Formula  Space group  System  Functional  Remark  E$_{f}$ [eV]
OSiY  No. 166  $\mathrm{V_{O}}^{0}$, 24-atom simulation cell, with respect to the elemental phases  MS2  doubtful: it includes the strain energy of another functional's geometry  6.35
AuCHf$_{2}$V  No. 123  $\mathrm{Vac_{V}}^{0}$, 30-atom simulation cell, with respect to the elemental phases  DFT (PBEsol)  -  2.80
NiSb$_{2}$Ti$_{3}$Zr$_{3}$  No. 157  $\mathrm{Ni_{Sb}}^{0}$, 27-atom simulation cell, with respect to the elemental phases  hybrid DFT (HSE06)  doubtful: it includes the strain energy of another functional's geometry  2.55
Ge$_{12}$Pt$_{4}$Th  No. 204  $\mathrm{Th_{i}}^{0}$, 34-atom simulation cell, with respect to the elemental phases  r²SCAN+SOC  doubtful: it includes the strain energy of another functional's geometry  0.10
BaH4O2Br2  C2/c  neutral H vacancy (site 1 of 2), 36-atom cell, from the pure elements  DFT (PBEsol)  -  2.76
Zn2SSe  Pmc21  neutral Se vacancy (site 2 of 2), 32-atom cell, from the pure elements  DFT (r2SCAN)  -  3.60
Mg2Zn4SeTe5  P3m1  neutral Te vacancy (site 4 of 5), 36-atom cell, from the pure elements  hybrid DFT (HSE06)  doubtful: it includes the strain energy of another functional's geometry  3.41
BaRh$_{2}$Zn  No. 160  $\mathrm{H_{i}}^{0}$, 32-atom simulation cell, with respect to the elemental phases  r²SCAN+SOC  doubtful: it includes the strain energy of another functional's geometry  -0.48
Cl$_{3}$Pu  No. 176  $\mathrm{He_{i}}^{0}$, Pu-rich limit, 24-atom supercell  PET-OMat-S (machine-learned potential)  -  0.17
Co$_{4}$MoTa  No. 12  $\mathrm{Co_{Mo}}^{0}$, 36-atom simulation cell, with respect to the elemental phases  r²SCAN+rVV10  doubtful: it includes the strain energy of another functional's geometry  0.46
AlHRbSb  No. 160  $\mathrm{V_{Rb}}^{0}$, 32-atom simulation cell, with respect to the elemental phases  GAM  doubtful: it includes the strain energy of another functional's geometry  1.58
ordered LaNi$_{2}$In$_{0.5}$Ga$_{1.5}$  No. 115  $\mathrm{Ga_{La}}^{0}$, 30-atom simulation cell, with respect to the elemental phases  DFT (r2SCAN)  -  3.12
BCRhY  No. 129  $\mathrm{C_{B}}^{0}$, 32-atom simulation cell, with respect to the elemental phases  DFT (r2SCAN)  -  0.77
Na$_{3}$OPS$_{3}$  No. 36  $\mathrm{O_{i}}^{0}$, 32-atom simulation cell, with respect to the elemental phases  r²SCAN+D3(BJ)-ATM  doubtful: it includes the strain energy of another functional's geometry  -1.03
CaCu$_{2}$Ge$_{2}$Y  No. 164  $\mathrm{Y_{Cu}}^{0}$, 24-atom simulation cell, with respect to the elemental phases  hybrid DFT (HSE06)  doubtful: it includes the strain energy of another functional's geometry  0.85
Ca$_{2}$N$_{4}$SrW  No. 31  $\mathrm{V_{W}}^{0}$, 32-atom simulation cell, with respect to the elemental phases  DFT (r2SCAN)  -  8.64